Computed values

With DD-RSH-CAM, we obtain for the Li_i defect in trigonal tellurium (P3_121) a closest lithium–tellurium distance, charge state +1 of 2.79 Å.